diamond cubic silicon (Fd3̄m), (B_Si + Hᵢ) complex, most favourable atomic arrangement for each defect charge by DD-r2SCAN → algebraically smallest eigenvalue of Pij, the elastic dipole tensor, in the 0 charge state (positive if the crystal expands) -6.3 eV, intermediate eigenvalue of the elastic dipole tensor in charge state 0 (positive for lattice expansion) -6.3 eV, maximum eigenvalue of the elastic dipole tensor Pij for q = 0 (positive = expansive) -0.3 eV
zircon-type ZrSiO₄, Pᵢ, most stable configuration on the diffusion path by DD-r2SCAN (remark: a rival form or path lies close; not checked against measurements) → P_min (q = -1, EF at VBM), lowest principal value of the elastic dipole tensor Pij (P > 0 for expansion) 16.6 eV, middle eigenvalue of the elastic dipole tensor, charge state -1, EF at the valence band maximum (positive for lattice expansion) 22.1 eV, highest elastic dipole principal value for the defect with charge -1, Fermi level at the top of the valence band (expansion positive) 32.5 eV